Calculations on triclinic KHSeO$_3$ (potassium hydrogen selenite) in P-1 with r2SCAN shifted to the HSE06 gap yield a refractive index at 589 nm at 16° to the c axis of 1.66, a refractive index at 589 nm in a direction 45° from the a axis of 1.75 and a refractive index for 589 nm light polarised at an angle of 28° to the b-axis of 1.79. Calculations on monoclinic CeHg$_2$Co$_3$F$_{12}$ in C2/m with r2SCAN+U shifted to the HSE06 gap yield a refractive index at 589 nm at 4° to the c axis of 1.55, a refractive index for 589 nm light polarised at an angle of 3° to the b-axis of 1.71 and an index of refraction at 589 nm approximately perpendicular to the bc-plane of 2.37. Calculations on hexagonal La$_2$Ti$_3$O$_9$ in P6$_3$/m with r2SCAN shifted to the HSE06 gap yield a refractive index perpendicular to the c axis at 589 nm of 1.94 and a refractive index for 589 nm light polarised parallel to the c-axis of 2.03. Calculations on tetragonal CdSb$_2$ in P4$_3$2$_1$2 with r2SCAN+rVV10 shifted to the HSE06 gap yield a refractive index perpendicular to the c axis at 589 nm of 4.50 and a refractive index for 589 nm light polarised parallel to the c-axis of 4.43. Calculations on Ba2SeF2 in Fddd with r2SCAN+rVV10 shifted to the HSE06 gap yield a refractive index along the a axis at 589 nm of 1.99, a b-axis refractive index at 589 nm of 2.00 and a refractive index for 589 nm light polarised parallel to the c-axis of 1.97. Calculations on monoclinic Li$_2$ScBr$_5$ in Cm with r2SCAN+rVV10 shifted to the HSE06 gap yield a b-axis refractive index at 589 nm of 1.73, a refractive index (589 nm, nearly ⊥ ab plane) of 1.75 and a refractive index at 589 nm in a direction 6° from the a axis of 1.78. With r2SCAN+U shifted to the HSE06 gap, we obtain for FeV2O6 in P1 a refractive index at 589 nm at 17° to the c axis of 1.64, a refractive index at 589 nm in a direction 20° from the a axis of 1.93 and a n(589 nm, E nearly ⊥ ac) of 2.09. Calculations on AgV3O8 in P21/m with r2SCAN shifted to the HSE06 gap yield an index of refraction at 589 nm approximately perpendicular to the bc-plane of 2.45, a b-axis refractive index at 589 nm of 2.61 and a refractive index at 589 nm at 6° to the c axis of 2.84. Calculations on orthorhombic calcium hafnate with r2SCAN shifted to the HSE06 gap yield a refractive index along the a axis at 589 nm of 1.99, a b-axis refractive index at 589 nm of 1.98 and a refractive index for 589 nm light polarised parallel to the c-axis of 1.99. Calculations on rhombohedral Y$_3$PdO$_6$ in R-3 with r2SCAN shifted to the HSE06 gap yield a refractive index perpendicular to the c axis at 589 nm of 2.23 and a refractive index for 589 nm light polarised parallel to the c-axis of 2.20. Calculations on tetragonal AgIrF$_6$ in I-4m2 with r2SCAN shifted to the HSE06 gap yield a refractive index perpendicular to the c axis at 589 nm of 1.83 and a refractive index for 589 nm light polarised parallel to the c-axis of 1.87. Calculations on LSO (lutetium orthosilicate) with r2SCAN shifted to the HSE06 gap yield a b-axis refractive index at 589 nm of 1.81, a RI (589 nm, ⊥ bc plane) of 1.82 and a refractive index for 589 nm light polarised parallel to the c-axis of 1.84. Experiment gives it a refractive index of 1.82.